Simulation summary

Ti2MoAl [Fm-3m]; PET-OMat-S (machine-learned potential); formation enthalpy -0.3 eV per atom